tetragonal AsNpS (P4/nmm, no. 129), (100) slab, 3.8 Å thick layer by PBEsol -> DOS within ~0.2 eV of EF 2.582 states/eV per atom, spin polarization around the Fermi energy 96.42 %, largest on-site spin moment 3.321 Bohr magnetons
Pt, slab model of the (10-10) surface, thickness: approx. 10 Å by HSE06 -> DOS within ~0.2 eV of EF 0.962 states/eV per atom
Pt4AgCu5 (P4/mmm), (101) surface, 8.1 Å film by HSE06 -> DOS within ~0.2 eV of EF 0.340 states/eV per atom
tetragonal Ga2Ti (I4_1/amd, no. 141), (001) slab, 6.0 Å thick layer by r2SCAN (remark: doubtful) -> DOS within ~0.2 eV of EF 0.456 states/eV per atom
SrZn2 (P63/mmc), (10-10) surface, 10.0 Å film by HSEsol -> DOS within ~0.2 eV of EF 0.547 states/eV per atom
hexagonal LiPbYb (P-6m2, no. 187), (11-20) slab, 7.3 Å thick layer by PBEsol -> DOS within ~0.2 eV of EF 3.599 states/eV per atom
orthorhombic Au3KSn3 (Pmmn, no. 59), (100) slab, 11.6 Å thick layer by r2SCAN -> DOS within ~0.2 eV of EF 0.352 states/eV per atom
tetragonal ordered Mg0.5Zn0.5Zr2 (P4/mmm, no. 123), (110) slab, 4.4 Å thick layer by r2SCAN -> DOS within ~0.2 eV of EF 1.328 states/eV per atom
hexagonal AuGaSc (P6_3/mmc, no. 194) by mBEEF -> DOS within ~0.2 eV of EF 0.496 states/eV per atom
rhombohedral CHfSZr (R3m, no. 160), (11-20) slab, 8.4 Å thick layer by HSE06 -> DOS within ~0.2 eV of EF 0.273 states/eV per atom
tetragonal InPd2Y2 (P4/mbm, no. 127), (100) slab, 7.7 Å thick layer by r2SCAN -> DOS within ~0.2 eV of EF 0.610 states/eV per atom
YIr2GaSi (P4/nmm), (100) surface, 8.1 Å film by HSE12s -> DOS within ~0.2 eV of EF 0.509 states/eV per atom